Calculated properties

BaSO₄ [Pnma], (001) surface plane, 10.7 Å thick film; DFT-LDA; E_vac − E_VBM: 6.51 eV
Zr₂Sn₃S₅Se₅ [Cm], 2D slab, number of layers: 1; HISS; E_vac − E_VBM: 6.97 eV
Sr2CdPAs [Cmc21], (100) surface, 8.7 Å film; HSE06 hybrid DFT; E_vac − E_VBM: 3.91 eV
PbB₂Se₄ [I422], (100) surface plane, 14.8 Å thick film; DFT-LDA; E_vac − E_VBM: 5.73 eV